First-principles data

Crystal, Symmetry, Functional, Result
V6WFe5, Immm, r2SCAN + spin-orbit coupling, magnetic anisotropy constant 0.23 MJ/m³; magnetic anisotropy energy 0.020 meV per magnetic atom; magnetic anisotropy field 2.1 T; magnetic hardness parameter 2.00; bound on the energy product 14 kJ/m³
Fr3MnO4, #44, r2SCAN + spin-orbit coupling, magnetic anisotropy constant 0.015 MJ/m³; magnetic anisotropy energy 0.018 meV per magnetic atom
Fe5Co3, #139, r2SCAN + spin-orbit coupling, magnetic anisotropy constant -0.20 MJ/m³
CoPdGe2, #26, r2SCAN + spin-orbit coupling, magnetic anisotropy constant 0.043 MJ/m³; magnetic anisotropy energy 0.016 meV per magnetic atom
CrBO3, R-3c, r2SCAN + spin-orbit coupling, magnetic anisotropy constant -0.16 MJ/m³; magnetic anisotropy energy -0.043 meV per magnetic atom
B20 FeGe, #198, r2SCAN + spin-orbit coupling, magnetic anisotropy constant 0.062 MJ/m³; magnetic anisotropy energy 0.010 meV per magnetic atom
CsKMnCl4, #11, r2SCAN + spin-orbit coupling, magnetic anisotropy constant 0.0038 MJ/m³; magnetic anisotropy energy 0.0051 meV per magnetic atom
FeNi6Pd2, #12, r2SCAN + spin-orbit coupling, magnetic anisotropy constant 0.0028 MJ/m³; magnetic anisotropy energy 0.0003 meV per magnetic atom
Y2Fe4RhB4, #69, r2SCAN + spin-orbit coupling, magnetic anisotropy constant 0.32 MJ/m³; magnetic anisotropy energy 0.13 meV per magnetic atom
Th2Ni7, R-3m, r2SCAN + spin-orbit coupling, magnetic anisotropy constant -0.085 MJ/m³; magnetic anisotropy energy -0.020 meV per magnetic atom
MnO(SeO4), #15, r2SCAN + spin-orbit coupling, magnetic anisotropy constant 0.063 MJ/m³; magnetic anisotropy energy 0.033 meV per magnetic atom
Co3Ni4, #139, r2SCAN + spin-orbit coupling, magnetic anisotropy constant 0.34 MJ/m³; magnetic anisotropy energy 0.023 meV per magnetic atom; magnetic anisotropy field 0.66 T; magnetic hardness parameter 0.50; bound on the energy product 338 kJ/m³
Fe(SeO3)F, #14, r2SCAN + spin-orbit coupling, magnetic anisotropy constant 0.092 MJ/m³; magnetic anisotropy energy 0.045 meV per magnetic atom
Li4CrSnO6, #5, r2SCAN + spin-orbit coupling, magnetic anisotropy constant 0.0064 MJ/m³; magnetic anisotropy energy 0.0044 meV per magnetic atom
Zr3Co, Cmcm, r2SCAN + spin-orbit coupling, magnetic anisotropy constant 0.17 MJ/m³; magnetic anisotropy energy 0.084 meV per magnetic atom
Fe2CoPdN, #123, r2SCAN + spin-orbit coupling, magnetic anisotropy constant -0.87 MJ/m³
Ti2Mn2RuIrSi2, #115, r2SCAN + spin-orbit coupling, magnetic anisotropy constant -0.23 MJ/m³; magnetic anisotropy energy -0.071 meV per magnetic atom
Cr2S3, #167, r2SCAN + spin-orbit coupling, magnetic anisotropy constant -0.050 MJ/m³; magnetic anisotropy energy -0.013 meV per magnetic atom
Y3Fe7B2, #166, r2SCAN + spin-orbit coupling, magnetic anisotropy constant -0.11 MJ/m³; magnetic anisotropy energy -0.017 meV per magnetic atom
CrSeI, Cmcm, r2SCAN + spin-orbit coupling, magnetic anisotropy constant 0.26 MJ/m³; magnetic anisotropy energy 0.14 meV per magnetic atom; magnetic anisotropy field 1.6 T; magnetic hardness parameter 1.43; bound on the energy product 31 kJ/m³
Y3Co2Ga, #123, r2SCAN + spin-orbit coupling, magnetic anisotropy constant -0.033 MJ/m³; magnetic anisotropy energy -0.013 meV per magnetic atom
Ni5Pt6Ga, #71, r2SCAN + spin-orbit coupling, magnetic anisotropy constant 1.99 MJ/m³; magnetic anisotropy energy 0.40 meV per magnetic atom; magnetic anisotropy field 11 T; magnetic hardness parameter 3.54; bound on the energy product 40 kJ/m³
Sr2FeO3I, #129, r2SCAN + spin-orbit coupling, magnetic anisotropy constant -0.16 MJ/m³; magnetic anisotropy energy -0.12 meV per magnetic atom
Sc2Co3Zn, #194, r2SCAN + spin-orbit coupling, magnetic anisotropy constant 0.14 MJ/m³; magnetic anisotropy energy 0.025 meV per magnetic atom; magnetic anisotropy field 0.70 T; magnetic hardness parameter 0.85; bound on the energy product 47 kJ/m³
FePd4Cu, #65, r2SCAN + spin-orbit coupling, magnetic anisotropy constant 0.19 MJ/m³
Rb2NiMnS4, Fddd, r2SCAN + spin-orbit coupling, magnetic anisotropy constant 0.067 MJ/m³; magnetic anisotropy energy 0.043 meV per magnetic atom
Zr5Mn4In, #123, r2SCAN + spin-orbit coupling, magnetic anisotropy constant 0.083 MJ/m³; magnetic anisotropy energy 0.025 meV per magnetic atom
NaCaMnO4, #63, r2SCAN + spin-orbit coupling, magnetic anisotropy constant 0.0091 MJ/m³; magnetic anisotropy energy 0.0054 meV per magnetic atom
HfCoBC, #129, r2SCAN + spin-orbit coupling, magnetic anisotropy constant -0.075 MJ/m³; magnetic anisotropy energy -0.019 meV per magnetic atom
Ra2NbMoO6, Fm-3m, r2SCAN + spin-orbit coupling, magnetic anisotropy constant 0.15 MJ/m³; magnetic anisotropy energy 0.14 meV per magnetic atom
FeCo2Ni9, #123, r2SCAN + spin-orbit coupling, magnetic anisotropy constant 0.66 MJ/m³; magnetic anisotropy energy 0.044 meV per magnetic atom; magnetic anisotropy field 1.3 T; magnetic hardness parameter 0.73; bound on the energy product 312 kJ/m³
TlPbCrCl6, #149, r2SCAN + spin-orbit coupling, magnetic anisotropy constant 0.011 MJ/m³; magnetic anisotropy energy 0.019 meV per magnetic atom